DFT results

Calculations on AlH2(dmap) adsorbed on Al-terminated NiAl(100) (dmap: 1-dimethylamino-2-propoxide) with rev-vdW-DF2 yield a C-O bond length within the adsorbate of 1.44 Å, a Al-N bond length within the adsorbate of 2.07 Å, a longest C-N bond length within the adsorbate of 1.49 Å and a longest Al-H bond length within the adsorbate of 1.87 Å.